DFT results

Crystal & Symmetry & System & Method & Remark & Result & experimental value \\
\hline
AlNp$_{6}$O$_{12}$ & R-3 & - & r2SCAN & - & magnetic moment per atom 1.11 μB/atom & - \\
Li10Zn21Ga6TeO38 & P3 & - & HSE06 & - & calculated smallest direct gap 2.81 eV; calculated E$_{g}$^SOC 2.81 eV & - \\
MnSnSb2 & I-42d & - & r²SCAN+rVV10 & - & elastic shear modulus 16 GPa; Young's modulus E 43 GPa & - \\
NaLiCdSnS$_{4}$ (112) surface & P2/m & - & r²SCAN+rVV10 & - & electron affinity (semilocal DFT) 4.75 eV; ionisation potential from a semi-local functional 5.52 eV & - \\
Nb$_{13}$Co$_{11}$Ge$_{12}$ & Pm & compare: mixture & LDA & - & volume in the local-density approximation 13.71 Å^3/atom; LDA-calculated formation enthalpy ΔH$_{f}$ at 0 K -0.523 eV/atom; maximum local magnetic moment (LDA) 0.00 Bohr magnetons & - \\
PbTaO2N & P31 & - & r2SCAN & - & calculated smallest direct gap 2.62 eV & - \\
CaSnN2 & R-3m, No. 166 & - & r2SCAN & - & elastic shear modulus 103 GPa; Young's modulus E 254 GPa & - \\
BaRh$_{8}$Ga$_{6}$Bi$_{2}$ & P4/mmm & - & r2SCAN & - & ΔE$_{f}$ -0.67 eV/atom & - \\
MgV$_{3}$O$_{6}$ & P1 & - & r²SCAN+U+rVV10 & - & calculated smallest direct gap 0.89 eV & - \\
Sb$_{4}$(AsN$_{3}$)(N$_{2}$)(N$_{3}$)$_{10}$ & P1 & no spin & r²SCAN+rVV10 & - & crystal density 2.87 g cm⁻³; cohesive energy per atom 3.95 eV/atom & - \\
TiVRe$_{10}$N$_{6}$ & P3m1 & - & r2SCAN & - & ΔE$_{f}$ -0.43 eV/atom & - \\
ordered Mg$_{0.75}$Hg$_{0.25}$Se & I-42m & - & derived from HSE06, and from the study of doping limits (r²SCAN+rVV10, against HSE06's band edges) & - & energy difference between the n-type and p-type doping limits 2.13 eV & - \\
Li$_{2}$NbNi$_{9}$Zn$_{4}$Sb$_{2}$ & I4/mmm & - & r2SCAN & - & ΔE$_{f}$ -0.28 eV/atom & - \\
BaAu2SnSe4 & C2221 & - & r2SCAN & - & atomic volume 29.2 Å^3/atom & - \\
Sr$_{6}$PbGeO$_{2}$ & Fm-3m & - & r2SCAN & - & atomic volume 26.6 Å^3/atom & - \\
Al2Cr3O12 & Pbcn & - & r2SCAN & - & ΔE$_{f}$ -2.21 eV/atom & - \\
BaCHF$_{2}$ & P-1 & - & r²SCAN+rVV10 & no self-trapped carrier was found & energy gain upon hole self-trapping 0.00 eV & - \\
TiSn$_{27}$O$_{42}$ (0001) surface & R3 & - & r²SCAN+rVV10 & - & E$_{surf}$ 0.13 J m-2 & - \\
Ag$_{2}$ScS$_{2}$Cl (0001) surface & P-3m1 & - & r2SCAN & - & IP 6.18 eV & - \\
Ca$_{8}$Cd$_{7}$As$_{6}$Se$_{6}$ & Pm & - & r²SCAN+rVV10 & - & atomic volume 25.1 Å^3/atom & - \\
ScTiRu$_{4}$AlSi (111) surface & P4/mmm & - & r2SCAN & - & E$_{surf}$ 2.37 J m-2 & - \\
CrVO3 & R-3 & - & r²SCAN+U & - & overpotential for the oxygen evolution reaction (OER) 0.55 V; ΔG_O* − ΔG_OH* 1.08 eV; OH* binding free energy ΔG_OH 0.29 eV; unsigned offset of the step free energy ΔG(OH → O) from 1.6 eV 0.52 eV & - \\
HgF2·H2O & P21 & - & an optimally tuned hybrid (PBE-based) & - & tuned fraction of short-range exact exchange 38.8 %; mean-square spread of the Wannier orbital chosen for optimal tuning 0.68 Å² & - \\
Rb2Ca7 & P-3m1 & - & r²SCAN+rVV10 & - & energy barrier for interlayer sliding 0.09 meV/Å^2; interlayer sliding barrier (at the harder gap if there are two) 0.09 meV/Å^2 & - \\
Cd4TeS7 & R3 & - & r²SCAN+rVV10 & - & B$_{0}$ 66 GPa & - \\
Ni$_{9}$Sc$_{2}$O$_{12}$ & C2/m & - & r²SCAN+U & - & ΔE$_{f}$ -1.78 eV/atom & - \\
KSc$_{4}$O$_{6}$ & P2$_{1}$/m & - & r²SCAN, with faces that a learned potential relaxed and DFT didn't & - & E$_{f}$ (5 nm NP, from slabs relaxed by MLIP, not DFT) -3.285 eV/atom & - \\
Sc$_{3}$Ga$_{5}$O$_{12}$ (100) surface & P2$_{1}$/m & - & r2SCAN & - & E$_{surf}$ 0.69 J m-2 & - \\
Ca$_{7}$Ta$_{8}$O$_{27}$ & R3m & ion: O, by: vacancy, directions: 1 & HSE06 (on a learned potential's structures, which DFT didn't relax again where its forces were small, with any size correction from that potential's own relaxations, and in HSE06's lattice) & - & HSE06 migration energy for vacancy-mediated O diffusion along the most favorable pathway 3.55 eV & - \\
double perovskite strontium aluminum tantalate & - & - & G0W0 with the Bethe-Salpeter equation (from r²SCAN) & - & calculated optical energy gap from BSE on top of G0W0 5.14 eV; energy of the lowest-lying direct excitonic state at the G₀W₀+BSE level 5.14 eV; calculated exciton binding energy E$_{b}$ accounted for in the optical band gap 0.84 eV & - \\
cuprite copper(I) oxide & - & - & HSE06 & - & calculated E$_{g}$ 1.96 eV & band gap = 2.2 eV (0 K) \\
Tl5Te3 & I4/mcm & (001) surface & r²SCAN+rVV10 & - & IP 4.41 eV & - \\